Simulation summary

Formula & Space group & Method & Energy of mixing from La2PdNi3As4 and La2AgNi3As4 in the P-4m2 structure [meV/atom] \\
\hline
Ni$_{6}$PdAgLa$_{4}$As$_{8}$ & I$\bar{4}$2m & DFT-r2SCAN & 1.145 \\